NbZn7Se8 (P-4m2), far pair | GGA-PBEsol | shortest distance between the two Nb atoms 5.667 Å
Ir4NbSn7 (Amm2), middle pair | r²SCAN | shortest distance between the two Nb atoms 4.440 Å